Computed values

At the r²SCAN+SOC level, the (11-20) face of hexagonal SrPd2In in P6_3/mmc (t_film = 9.2 Å) (remark: doubtful) shows a density of states within about 0.2 eV of the Fermi level of 0.396 states/eV per atom.
According to PBEsol, the (110) surface of MgAgCuIn in F-43m (4.6 Å film) (remark: doubtful) has a density of states within about 0.2 eV of the Fermi level of 0.367 states/eV per atom.
At the optB86b-vdW level, the (10-10) face of hexagonal VCu2 in P6/mmm (t_film = 17.9 Å) shows a density of states within about 0.2 eV of the Fermi level of 0.769 states/eV per atom.
At the HSE06 level, the (11-20) face of rhombohedral Co2Pd2Ni in R3m (t_film = 5.2 Å) (remark: doubtful: the run may have ended in a false, metastable or unconverged electronic or spin state) shows a density of states within about 0.2 eV of the Fermi level of 0.261 states/eV per atom, a spin polarisation near the Fermi level of -3.81 % and a largest spin moment on one atom of 2.241 μB.
At the HSE06 level, the (101) face of tetragonal Ir8Pt in I4/mmm (t_film = 6.9 Å) shows a density of states within about 0.2 eV of the Fermi level of 0.886 states/eV per atom.
According to PBEsol, the (10-10) face of trigonal Hf4In2BN in P-3m1 (t_film = 8.6 Å) has a density of states within about 0.2 eV of the Fermi level of 0.582 states/eV per atom.
According to PBEsol, the (100) face of tetragonal YZrGe in I4/mmm (t_film = 8.2 Å) has a density of states within about 0.2 eV of the Fermi level of 1.238 states/eV per atom.
According to v2-sregTM, the (100) face of tetragonal Y2HfRh2 in P4/mbm (t_film = 6.9 Å) has a density of states within about 0.2 eV of the Fermi level of 1.108 states/eV per atom.
According to HSE06, trigonal TaCrN in P31m has a density of states within about 0.2 eV of the Fermi level of 0.409 states/eV per atom.
At the r2SCAN level, the (110) face of quaternary Heusler CrFeCoGe (t_film = 4.0 Å) shows a density of states within about 0.2 eV of the Fermi level of 1.065 states/eV per atom, a spin polarisation near the Fermi level of 11.52 % and a largest spin moment on one atom of 2.111 μB.
According to r2SCAN, the (100) face of tetragonal ScPd7Ga2 in I4/mmm (t_film = 4.0 Å) (remark: doubtful) has a density of states within about 0.2 eV of the Fermi level of 0.453 states/eV per atom.
According to PBEsol, the (100) face of tetragonal Ba2MnO4 in I4/mmm (t_film = 9.8 Å) (remark: not the ground state) has a density of states within about 0.2 eV of the Fermi level of 0.313 states/eV per atom, a spin polarisation near the Fermi level of 99.69 % and a largest spin moment on one atom of 2.692 μB.
At the rMS-RPBEl level, the (110) face of tetragonal Y8Al in I4/mmm (t_film = 22.1 Å) shows a density of states within about 0.2 eV of the Fermi level of 1.754 states/eV per atom.
At the vdW-DF level, monoclinic Sr2AuCu in P2_1/m shows a density of states within about 0.2 eV of the Fermi level of 0.555 states/eV per atom.
According to rev-vdW-DF2, the (101) surface of Nb5VW4 in P4/mmm (12.5 Å film) has a density of states within about 0.2 eV of the Fermi level of 1.017 states/eV per atom.
At the HSE06 level, the (10-10) face of trigonal MnNi3Zn2 in P-3m1 (t_film = 3.5 Å) shows a density of states within about 0.2 eV of the Fermi level of 0.236 states/eV per atom and a spin polarisation near the Fermi level of -24.27 %.
At the PBEsol level, tetragonal SrGaN in P4/nmm shows a density of states within about 0.2 eV of the Fermi level of 0.172 states/eV per atom.
At the r2SCAN level, the (100) face of tetragonal RhNi in I4_1/amd (t_film = 7.2 Å) (remark: doubtful: a missing or small moment may come from starting with too little spin, or none) shows a density of states within about 0.2 eV of the Fermi level of 1.760 states/eV per atom.
At the HSE06 level, the (001) face of orthorhombic TaMoB in Cmcm (t_film = 4.7 Å) shows a density of states within about 0.2 eV of the Fermi level of 0.348 states/eV per atom.
At the PBEsol level, the (100) face of tetragonal BaMgAg in I4/mmm (t_film = 4.7 Å) shows a density of states within about 0.2 eV of the Fermi level of 0.728 states/eV per atom.
At the PBEsol level, the (001) surface of AmP in Fm-3m (11.2 Å film) (remark: doubtful) shows a density of states within about 0.2 eV of the Fermi level of 1.528 states/eV per atom.
According to HSE06, the (100) face of monoclinic Ca3Ir2B in C2/c (t_film = 13.4 Å) has a density of states within about 0.2 eV of the Fermi level of 0.371 states/eV per atom.
At the PBEsol level, tetragonal Sc3AuGa2 in P4/mmm (remark: doubtful) shows a density of states within about 0.2 eV of the Fermi level of 0.802 states/eV per atom.
At the WC level, a (001)-oriented film of TaPt2 (thickness ≈ 10 Å, Ag substituted for the outermost Pt) shows a density of states within about 0.2 eV of the Fermi level of 0.753 states/eV per atom.